Computed values

At the r²SCAN+rVV10 level, the lithium hafnium telluride Li2HfTe3 (C2/m, no. 12) shows a shear modulus G of 23 GPa and a tensile modulus of 57 GPa.
According to r²SCAN+rVV10, K2Ni4CuSn3 (I4/mmm) has a shear modulus G of 10 GPa and a tensile modulus of 26 GPa.